Calculated properties

With HSE06, we obtain for Al on Hf's site next to La on Hf's site in monoclinic HfO2 (P21/c) (remark: the host may rearrange around Al_Hf–La_Hf(+1); a lower state of Al_Hf–La_Hf(+1) may be missing) a total magnetic moment in charge state +1 of 1 Bohr magnetons.